First-principles data

Crystal; Space group; Method; Result
YbCN₂; Pnma, orthorhombic; r2SCAN; "occupation n_5d per Yb atom 1.0; DOS-weighted average of E − E_VBM over occupied Yb 5d states -7.26 eV; occupation n_4f per Yb atom 13.8; DOS-weighted average of E − E_VBM over occupied Yb 4f states -0.20 eV; occupation n_2p per C atom 1.9; DOS-weighted average of E − E_VBM over occupied C 2p states -8.37 eV"
KCaYCl₆; P3̄1c, trigonal; r2SCAN+rVV10; "nearest-neighbour bond length d(Y–Cl) 2.64 Å; nearest-neighbour bond length d(Ca–Cl) 2.73 Å; nearest-neighbour bond length d(K–Cl) 3.10 Å"
Ba2Ag7Zn; P-4m2; r2SCAN; "ε_2^inter(0.5 eV) 71; ε_2^inter(0.75 eV) 47; ε_2^inter(1 eV) 32; ε_2^inter(1.25 eV) 23; ε_2^inter(1.5 eV) 21; ε_2^inter(2 eV) 15"
RaAsF; Cmcm, orthorhombic; r2SCAN+rVV10; "real relative permittivity (n² − k²) at 633 nm 2.3; imaginary part of the dielectric function at 633 nm 0.37"
NbVW2; Immm; r2SCAN; "spectral reflectance R(λ) at 450 nm 55 %; spectral reflectance R(λ) at 550 nm 57 %; spectral reflectance R(λ) at 633 nm 60 %; spectral reflectance R(λ) at 650 nm 61 %"
C₉H₁₁Br₂NO₂; P1̄, triclinic; r2SCAN+rVV10; "hull distance 268 meV atom⁻¹; E_coh per atom 4.54 eV atom⁻¹; density ρ 2.26 g/cm3"
NbWMo₂; P4/mmm, tetragonal; r2SCAN; "spectral reflectance R(λ) at 450 nm 58 %; spectral reflectance R(λ) at 550 nm 55 %; spectral reflectance R(λ) at 633 nm 59 %; spectral reflectance R(λ) at 650 nm 60 %"
Er₂RhSi₃; P6₃/mmc, hexagonal; r2SCAN; ρλ along the worst axis 34.7 ×10⁻¹⁶ Ω m²
C15H14N2O2; P-1; r2SCAN+rVV10 shifted to the HSE06 gap; "index of refraction at 18° to the b-axis for a wavelength of 589 nm 1.63; n(589 nm) at 40° from c 1.82; index of refraction at 589 nm along a principal axis tilted 25° from a 1.93"
Sr2CoZrO6; Fm-3m; r2SCAN+U; average spin moment m_s per Co site including the moments it induces 1 Bohr magnetons
AgCuF₄; C2/c, monoclinic; r2SCAN+U; "mean Bader charge on silver atoms 1.30 e; mean Bader charge on copper atoms 1.45 e; mean Bader charge on fluorine atoms -0.69 e"
EuIr₄In₂Ge₄; I4̄2m, tetragonal; r2SCAN; "average Bader volume of Eu 19.6 Å3; average Bader volume of Ir 21.6 Å3; average Bader volume of In 19.0 Å3; average Bader volume of Ge 16.5 Å3"
SrBiS₂F; P4/nmm, tetragonal; r2SCAN+rVV10; "m_e* in the ab plane 0.14 m_e; conduction-band effective mass along c 14 m_e"
Ba₈IrAg₂; C2/m, monoclinic; r2SCAN+rVV10; "NN Ag–Ag separation 2.88 Å; nearest-neighbour bond length d(Ba–Ir) 2.97 Å; nearest-neighbour bond length d(Ba–Ag) 3.32 Å"
Tl₂BiInBr₆; R3, rhombohedral; HSE06; "calculated E_g (direct) 2.67 eV; calculated band-gap energy (incl. SOC) 1.53 eV; calculated minimum direct band gap with spin-orbit coupling 1.56 eV"
Ra₂UTiO₆; I4/mmm, tetragonal; r2SCAN+U; "U spin moment magnitude (with SOC) 0.83 Bohr magnetons; Ti spin moment magnitude (with SOC) 0.68 Bohr magnetons"
CaScSi₂; Amm2, orthorhombic; r2SCAN; "spectral reflectance R(λ) at 450 nm 40 %; spectral reflectance R(λ) at 550 nm 42 %; spectral reflectance R(λ) at 633 nm 38 %; spectral reflectance R(λ) at 650 nm 38 %"
Ga₈Al₃; C2/m, monoclinic; r2SCAN; "single-crystal elastic constant C44 10.5 GPa; single-crystal elastic constant C55 9.5 GPa; single-crystal elastic constant C66 3.6 GPa; single-crystal elastic constant C15 -4.8 GPa; single-crystal elastic constant C25 2.9 GPa; single-crystal elastic constant C35 3.2 GPa"
Hf₄AsP₃; R3̄m, rhombohedral; r2SCAN; cell volume per atom 18.3 Å³/atom
Sr2RhPdBi2; Ibam; r2SCAN+rVV10; "nearest-neighbour bond length d(Rh–Bi) 2.78 Å; nearest-neighbour bond length d(Pd–Bi) 2.84 Å; nearest-neighbour bond length d(Sr–Pd) 3.22 Å"
Sr2InSbSe5; Cmc21; r2SCAN+rVV10; "absolute value of eQV_zz/h at the antimony nucleus 149 MHz; highest pure quadrupole resonance frequency of antimony 44.8 MHz"
PdPt4Au4; I4/mmm; r2SCAN; cell volume per atom 16.2 Å³/atom
Hf₂Pd₉Pt; P4/mmm, tetragonal; r2SCAN; "ε_2^inter(3 eV) 21; ε_2^inter(5 eV) 7.7"
Sr₂Ir₃Ga₉; C2/c, monoclinic; r2SCAN; "electric field gradient V_zz at Sr -0.83 ×10²¹ V/m²; Sr quadrupolar asymmetry parameter η_Q 0.69; absolute value of eQV_zz/h at the strontium nucleus 6.14 MHz; highest pure quadrupole resonance frequency of strontium 0.983 MHz"